DFT results

When Dy2(CO3)3 (I213) is calculated with r2SCAN, the VB1–VB2 splitting is 0.00 eV.

When In2SbAs (P-4m2) is calculated with r²SCAN+rVV10, the Pugh's ratio B/G is 2.10, the longitudinal sound velocity is 3.88 km/s, the transverse elastic wave velocity vt is 2.09 km/s, the mean acoustic wave velocity is 2.34 km/s, the θD is 221 K and the κph,min is 0.45 W/(m·K).

We ran r2SCAN on BaAu (Cmcm) and found that its shortest Au–Au distance is 3.15 Å and its minimum Ba–Au interatomic distance is 3.41 Å.

We ran r2SCAN on Ni8GaSb2 (C2/m) and found that its unscreened free-carrier plasma energy ħω_p is 3.75 eV, its minimum Drude plasma frequency over polarization directions is 3.45 eV, its lowest-energy plasmon is 17.36 eV, its −ε′/ε″ (633 nm) is 0.35, its solar absorptance of an opaque sample is 39 % and its T_lum (film thickness 10 nm) is 29 %.